Simulation summary

- Zr$_2$InC in R$\bar{3}$m: r²SCAN volume 18.4 Å³/atom
- ZnTa2O6 in Pbcn: r2SCANh theoretical least direct gap 4.47 eV, theoretical band gap with spin-orbit coupling 4.34 eV, density 8.58 g/cm³, energy above competing phases -19 meV/atom; vs experimental value: band gap = 4.36 eV